Computed values

HSE06 on r2SCAN geometries gives an O atom (neighbours Ga at 1.83 Å (which has 4 O), Ga at 1.86 Å (3 O), Zn at 2.09 Å (5 O); 3.73 Å from the defect) at an O vacancy holding one H (charge 0; as H on metal; the missing O was bonded to 2 Ga and 1 Zn; nearest metals Ga at 1.8 Å, Ga at 2.0 Å, Zn at 2.4 Å, Ga at 3.6 Å and Ga at 3.6 Å) in amorphous Ga-Zn oxide (Ga:Zn = 2:1) (remark: not checked against measurements; a learned potential made the glass; it may ionize in a larger cell; this form is never the stable one in HSE06) an isotropic ¹⁷O hyperfine coupling of -85.0 MHz, a principal ¹⁷O hyperfine value (smallest in size) of -72.0 MHz, a principal ¹⁷O hyperfine value (middle in size) of -73.0 MHz and a principal ¹⁷O hyperfine value (largest in size) of -109 MHz.
LAK on r2SCAN geometries predicts that an O atom (neighbours Ga at 1.83 Å (which has 4 O), Ga at 1.85 Å (3 O), Ga at 2.02 Å (5 O); 3.01 Å from the defect) at an O vacancy (charge +1; the missing O was bonded to 3 Ga; nearest metals Ga at 1.9 Å, Ga at 2.0 Å, Ga at 2.4 Å, Ga at 2.9 Å and In at 3.7 Å) in non-crystalline In-Ga oxide of metal composition In:Ga = 1:5 (remark: not checked against measurements; a learned potential made the glass; this form is never the stable one in HSE06) has an isotropic ¹⁷O hyperfine coupling of -32.5 MHz, a principal ¹⁷O hyperfine value (smallest in size) of -23.3 MHz, a principal ¹⁷O hyperfine value (middle in size) of -23.5 MHz and a principal ¹⁷O hyperfine value (largest in size) of -50.6 MHz.